Simulation summary

[r2SCAN+rVV10] ZnAl2Te2Se2 (space group C2): 46 component of the elastic stiffness tensor in Voigt notation = 0.0 GPa
[r2SCAN+U] TiO (space group P-6m2): nearest-neighbour bond length d(Ti–O) = 2.15 angstrom
[DFT-r2SCAN] KAsP2O8 (space group P-3): ΔE(VB1–VB2) = 0.00 eV
[r2SCAN+rVV10] TlScP₂S₆ (space group Fdd2, no. 43): E_form = -0.83 eV per atom
[DFT-r2SCAN] NaIrPbH₆ (space group F-43m, no. 216): computed energy band gap = 2.33 eV
[r2SCAN + SOC] SnP₄O₁₂ (space group C2/c, no. 15): valence-band spin splitting = 0.00 meV, coefficient α of the SOC-induced valence-band spin splitting = 0.00 eV Å, energy separation of the spin-split conduction bands = 0.00 meV, conduction-band spin-splitting constant α = 0.00 eV Å
[DFT-r2SCAN] Sr₃O₂(AsO₄) (space group Cmc2₁, no. 36): effective hole mass along the crystallographic c axis = 17 m₀
[r2SCAN+U] RbNiPdF₆ (space group C2, no. 5): valence-band effective DOS at 300 K = 1.1e+21 cm^-3, energy offset ΔE to the next same-spin valence band = 1.02 eV, E_VBM − E_VBM(opposite spin) = 0.88 eV
[DFT-r2SCAN] Mg₂Cu₃ (space group Cmce, no. 64): principal component of the electric field gradient at the magnesium site = -1.28 ×10²¹ V/m², quadrupole asymmetry parameter for magnesium = 0.01, modulus of the magnesium nuclear quadrupole coupling e²Qq/h = 6.18 MHz, highest pure quadrupole resonance frequency of magnesium = 1.85 MHz
[DFT-r2SCAN] Sc₃Cu₄Ga₂ (space group C2/m, no. 12): absorptive part of the interband relative permittivity at 0.5 eV = 75, absorptive part of the interband relative permittivity at 0.75 eV = 51, absorptive part of the interband relative permittivity at 1 eV = 39, absorptive part of the interband relative permittivity at 1.25 eV = 26, absorptive part of the interband relative permittivity at 1.5 eV = 21, absorptive part of the interband relative permittivity at 2 eV = 11
[r2SCAN+U] BaCoO₂Br (space group Cmcm, no. 63): number of electrons in occupied 4p states per Br atom = 5.8, mean energy of the filled bromine 4p states measured from the valence band edge = -1.20 eV
[DFT-r2SCAN] Cs₂BaNpO₆ (space group Fm-3m, no. 225): volume = 19.8 Å³/atom
[DFT-r2SCAN] BaSO₃ (space group Pm, no. 6): ΔE(VB1–VB2) = 0.01 eV
[r2SCAN+rVV10] LiAgI2 (space group P3m1): computed smallest same-k valence-to-conduction gap with SOC = 2.43 eV
[DFT-r2SCAN] Y₃HfCo₈ (space group R3m, no. 160): volume = 15.0 Å³/atom
[r2SCAN+rVV10] Ta₂WTe₆ (space group C2/m, no. 12): L* = 69, redness (a*) = -1, b* = 0.00, CIE 1976 a,b chroma = 1